DFT results

We ran PBE+D3(BJ) on ZrSeTe (space group R3m) and found that its density is 6.150 g/cm³, its mean distance to the nearest neighbour is 2.762 Å, its lattice constant a is 3.751 Å and its mean distance from the Zr site to its 6 nearest neighbours is 2.801 Å. When LaTiNO2 (space group Pmma) is calculated with PBEsol, the density is 6.383 g/cm³, the mean distance to the nearest neighbour is 2.072 Å, the lattice constant a is 5.589 Å, the lattice constant b is 3.833 Å, the lattice constant c is 5.652 Å and the shortest distance from Ti to another atom is 1.911 Å. We ran PBEsol on ZrCo2 (space group Fd-3m) (+1.5% biaxial strain in the (001) plane) and found that its density is 8.666 g/cm³, its mean distance to the nearest neighbour is 2.538 Å, its shortest distance from Zr to its first shell of neighbours is 2.797 Å, its longest distance from Zr to its first shell of neighbours is 2.964 Å and its strain normal to the (001) plane is -1.435 %. When unstrained ZrCo2 (Fd-3m) is measured, the density is 8.46 g/cm³. When PtWS4 (space group P2/m) is calculated with rev-vdW-DF2, the density is 7.425 g/cm³, the mean distance to the nearest neighbour is 2.411 Å, the lattice constant a is 5.336 Å, the lattice constant b is 3.410 Å, the lattice constant c is 6.236 Å and the β of the conventional cell is 91.66 °. We ran PBEsol on WTeCrMoSe12 (space group P4) and found that its density is 4.928 g/cm³, its mean distance to the nearest neighbour is 2.322 Å, its lattice constant a is 6.147 Å, its lattice constant c is 12.55 Å and its mean distance from the Se site to its first shell of neighbours is 2.526 Å. When Sc5AlN6 (space group C2/m) is calculated with r2SCAN, the density is 4.232 g/cm³, the mean distance to the nearest neighbour is 2.184 Å, the lattice constant a is 13.71 Å, the lattice constant b is 3.144 Å, the lattice constant c is 6.279 Å and the β of the conventional cell is 103.2 °. When BAl3As4 (space group P-43m) is calculated with PBEsol, the density is 3.983 g/cm³, the mean distance to the nearest neighbour is 2.262 Å and the lattice constant a is 5.465 Å. When ordered CdSe0.5Te0.5 (space group Pmmn) is calculated with r2SCAN+rVV10, the density is 7.045 g/cm³, the mean distance to the nearest neighbour is 2.822 Å, the lattice constant a is 4.154 Å, the lattice constant b is 4.163 Å, the lattice constant c is 11.76 Å and the mean distance from the Cd site to its 3 nearest neighbours is 2.892 Å. We ran PBEsol on NaCl-type copper monobromide and found that its density is 6.465 g/cm³, its mean distance to the nearest neighbour is 2.641 Å, its lattice constant a is 5.282 Å and its mean distance from the Cu site to its 6 nearest neighbours is 2.641 Å. Experiment gives CuBr (zincblende, F-43m) a density of 5.17 g/cm³. When BiRuO3 (space group P4mm) is calculated with rev-vdW-DF2, the density is 9.268 g/cm³, the mean distance to the nearest neighbour is 2.073 Å, the lattice constant a is 4.063 Å, the lattice constant c is 3.885 Å and the mean distance from the Ru site to its 5 nearest neighbours is 2.010 Å. We ran PBEsol on CaMgSc4Se8 (space group F-43m) and found that its density is 4.073 g/cm³, its mean distance to the nearest neighbour is 2.647 Å, its lattice constant a is 11.26 Å and its mean distance from the Ca site to its 4 nearest neighbours is 2.710 Å. When Co3NiSi4 (space group R3) is calculated with PBEsol, the density is 6.775 g/cm³, the mean distance to the nearest neighbour is 2.305 Å, the lattice constant a is 6.214 Å, the lattice constant c is 7.648 Å and the mean distance from the Ni site to its 13 nearest neighbours is 2.519 Å.